DFT results

With GGA-PBEsol, we obtain for α-CdO4S in Pmn21 (under 8 GPa) a bulk modulus of 116 GPa.
With GGA-PBEsol, we obtain for Ag2CdS4Si in I-42m a bulk modulus of 69 GPa.
With SevenNet-l3i5 (machine-learned potential), we obtain for Ba2HfO6Sc in Fm-3m a bulk modulus of 137 GPa.
With GGA-PBEsol, we obtain for Y2Mn2IrRuGe4 in C222 a bulk modulus of 141 GPa.
Calculations on BrH2Lu in R-3m with MACE-MPA-0+D3(BJ) (machine-learned potential) yield a bulk modulus of 42 GPa.
Calculations on GeSb4Se7 in P-3m1 with optPBE-vdW yield a bulk modulus of 31 GPa.
Calculations on PRhTi in F-43m with GGA-PBEsol yield a bulk modulus of 189 GPa.
Calculations on TaZn3 in P4/mmm with GGA-PBEsol yield a bulk modulus of 133 GPa.
With PET-MAD-S 1.6 (machine-learned potential), we obtain for Zr6AgIn in Pm-3 a bulk modulus of 96 GPa.
With GGA-PBEsol, we obtain for GaNbO4 in C2/m a bulk modulus of 181 GPa.
With PET-OMat-S (machine-learned potential), we obtain for MnO3Sr2 in Immm a bulk modulus of 86 GPa.
Calculations on AsGa2In4Sb5 in P3m1 with GGA-PBEsol yield a bulk modulus of 47 GPa.
Calculations on LiNa2CuO2 in I4/mmm with AM05 yield a bulk modulus of 51 GPa.
With SevenNet-l3i5 (machine-learned potential), we obtain for BaCdPt2Al in I-4m2 a bulk modulus of 76 GPa.
Calculations on rock-salt GaN in Fm-3m with GGA-PBEsol yield a bulk modulus of 232 GPa. Experimentally, it has a bulk modulus of 208 GPa (rock salt, high-pressure phase, bulk sample, high-pressure X-ray diffraction).
With PET-OMat-S (machine-learned potential), we obtain for CuGaHg2Te4 in I-42m a bulk modulus of 39 GPa.